Calculations on conduction electrons in HfGeTe₄ (No. 36) with HSE06 with spin–orbit coupling yield a thermoelectric power at 300 K and a carrier density of 1e+18 cm⁻³ of -455 μV K⁻¹, a thermoelectric power at 300 K and a carrier density of 1e+19 cm⁻³ of -265 μV K⁻¹, a thermoelectric power at 300 K and a carrier density of 1e+20 cm⁻³ of -121 μV K⁻¹ and a thermoelectric power at 300 K and a carrier density of 1e+21 cm⁻³ of -30 μV K⁻¹.
Calculations on conduction electrons in Sr₃Al₂Ge₂ (No. 71) with r2SCAN with spin–orbit coupling (remark: The undoped crystal's own electrons and holes change the coefficient by 10 μV/K or more up to 10²¹ per cm³ at 300 K, up to 10²¹ at 600 K and up to 10²¹ at 900 K, and the second set's often at heavier doping and lower temperature too. Those values hang on the overlap, and on giving electrons and holes the same relaxation time. r2SCAN can close a real gap. HSE06 gives these bands no gap) yield a thermoelectric power at 300 K and a carrier density of 1e+18 cm⁻³ of -2 μV K⁻¹, a thermoelectric power at 300 K and a carrier density of 1e+19 cm⁻³ of -2 μV K⁻¹, a thermoelectric power at 300 K and a carrier density of 1e+20 cm⁻³ of -2 μV K⁻¹ and a thermoelectric power at 300 K and a carrier density of 1e+21 cm⁻³ of 0 μV K⁻¹.
With r2SCAN with spin–orbit coupling, we obtain for conduction electrons in SrCuNb₂O₆F (No. 119) (remark: The undoped crystal's own electrons and holes change the coefficient by 10 μV/K or more up to 10¹⁹ per cm³ at 300 K, up to 10²⁰ at 600 K and up to 10²⁰ at 900 K, and the second set's often at heavier doping and lower temperature too. Those values hang on the gap, and on giving electrons and holes the same relaxation time. r2SCAN usually makes a gap too narrow. HSE06 gives these bands a gap of 1.28 eV) a thermoelectric power at 300 K and a carrier density of 1e+18 cm⁻³ of -306 μV K⁻¹, a thermoelectric power at 300 K and a carrier density of 1e+19 cm⁻³ of -299 μV K⁻¹, a thermoelectric power at 300 K and a carrier density of 1e+20 cm⁻³ of -153 μV K⁻¹ and a thermoelectric power at 300 K and a carrier density of 1e+21 cm⁻³ of -24 μV K⁻¹.
With HSE06 with spin–orbit coupling, we obtain for holes in Ba₃Si₆O₉N₄ (No. 143) (remark: The holes are so heavy that they may hop rather than move in bands, which the calculation assumes) a thermoelectric power at 300 K and a carrier density of 1e+18 cm⁻³ of 754 μV K⁻¹, a thermoelectric power at 300 K and a carrier density of 1e+19 cm⁻³ of 555 μV K⁻¹, a thermoelectric power at 300 K and a carrier density of 1e+20 cm⁻³ of 356 μV K⁻¹ and a thermoelectric power at 300 K and a carrier density of 1e+21 cm⁻³ of 154 μV K⁻¹.